Computed values

DFT (LDA) predicts that TiO2(B) (C2/m) has an electron effective mass of 1.86 m_0. In experiments on TiO2 (anatase, I41/amd), the electron mass is 1 m_e (single crystal).
DFT (PBEsol) gives intermetallic PdPtNi$_6$ (P4/mmm) (strained +2.25% in shear between [001] and [110]) a net spin moment of 0.61 Bohr magnetons per atom.
DFT (PBEsol) gives tantalum lead selenide (TaPbSe$_2$) (P$\bar{6}$m2) (under 2 GPa pressure) a density of states within about 0.2 eV of the Fermi energy of 0.407 states/eV per atom, a Fermi-surface average of v$_F$ of 4.994 10⁵ m/s, a Drude plasma energy ħω_p averaged over directions of 4.337 eV, an ω$_p$ (basal plane) of 5.047 eV, an intraband plasma energy for polarisation parallel to the c axis of 2.341 eV and a ⟨ρλ⟩ (orientational average) of 18.10 10⁻¹⁶ Ω m².
DFT (PBEsol) gives intermetallic FeCo$_2$ (R3m) (-1.5% biaxial strain parallel to (10$\bar{1}$0)) a net spin moment of 1.78 Bohr magnetons per atom.
PET-OMat-S (machine-learned potential) predicts that platinum palladium nickel silicide (PtPdNi$_2$Si$_4$) (Pm) (+1.2% biaxial strain parallel to (100)) has an energy relative to the unstrained structure of 2.368 meV atom⁻¹ and a mean biaxial stress (tension positive) of 2.303 GPa.
vdW-DF2 gives titanium platinum telluride (TiPtTe$_4$) (P2/m) (under 2 GPa pressure) a net spin moment of 0.04 Bohr magnetons per atom.
DFT (PBE) predicts that tin hafnium titanium oxide (Sn$_3$HfTi$_2$O$_9$) (P4mm) (remark: without LO-TO splitting) has a maximum zone-center phonon frequency (no LO-TO splitting) of 878 cm-1.
LDA+SOC gives ordered In$_{0.5}$Ga$_{0.5}$S (P$\bar{6}$m2) a calculated minimum direct band gap of 0.767 eV.
DFT (PBE) gives ordered PbTi$_{0.5}$Hf$_{0.5}$O$_3$ (Pmm2) (remark: doubtful) a directional harmonic mean hole mass ⟨1/m$_h$*⟩⁻¹ of 0.504 m_0.
HSEsol predicts that PtSe$_2$Te$_4$W$_2$ (P3m1) has a calculated band-gap energy of 0.00 eV.
PET-OMAD-S (machine-learned potential) gives intermetallic AuAg$_9$InSn (P4mm) a compression modulus of 105 GPa.
r2SCAN+rVV10 gives HfSSe (P-3m1) a lowest q = 0 optical phonon frequency ν$_{opt}$ (minus sign if imaginary) of 21.61 cm-1.
HSE06@PBE gives GeHfO$_6$Si (P2) a calculated minimum direct band gap of 6.248 eV.
DFT (LDA) predicts that a sheet of NbReS4 has a calculated minimum direct band gap of 1.465 eV.
GLLB-SC predicts that ordered Cd$_{0.5}$Zn$_{0.5}$O (Cm) ((001) biaxial strain, ε$_∥$ = +1.5%, ε$_⊥$ = 0) has a calculated minimum direct band gap of 1.303 eV.
DFT (PBEsol) gives ordered CsSnCl$_{1.5}$I$_{1.5}$ (P$\bar{4}$m2) (remark: doubtful: the gap is so narrow that the bands may be inverted) a directional harmonic mean hole mass ⟨1/m$_h$*⟩⁻¹ of 0.031 m_0.